PbTiO$_3$ (010) surface (C2/m, no. 12), 3.8 Å thick layer / DFT-r2SCAN / γ$_{surf}$: 0.39 J/m^2
Pd$_8$SbP$_2$ (100) surface (C2/m, no. 12), 10.6 Å thick layer / DFT-r2SCAN / work function Φ: 4.71 eV